Computed values

Compound & Space group & System & Functional & Surface energy σ [J m⁻²] \\
\hline
Nb₂Fe₃Al & No. 194 & (20-23) face & r²SCAN & 2.7 \\
Al4B6O15 & R3 & (4-3-11) surface & r²SCAN & 1.3 \\
C₈O₄Se₂ & No. 58 & (110) face & r²SCAN+rVV10 & 0.1 \\
La2Rh2In & C2/c & (11-1) surface & r²SCAN & 1.0 \\
La2ZnO4 & Pnma & (210) surface & r²SCAN+rVV10 & 0.8 \\
Zr5Ge3C & P63/mcm & (10-10) surface & r²SCAN & 1.7 \\
PbPo2 & I4/mcm & (112) surface & r²SCAN+rVV10 & 0.3 \\
Al₄SbP₃ & No. 38 & (111) face & r²SCAN+rVV10 & 1.1 \\